Q: What does DFT-LDA give for WSO₂ (P4/mmm) (remark: doubtful: it includes the strain energy of another functional's geometry)?
A: The enthalpy of mixing ΔH_mix from the Pm-3m end members WO₃ and WS₃ is -12.30 meV atom⁻¹.

Task: estimate the PET-OMAD-S (machine-learned potential) result for W₂S₅O (I4/mmm) (remark: doubtful: the cell and its end members may not have kept one structure).
Answer: enthalpy of mixing ΔH_mix from the Pm-3m end members WO₃ and WS₃ 16.26 meV atom⁻¹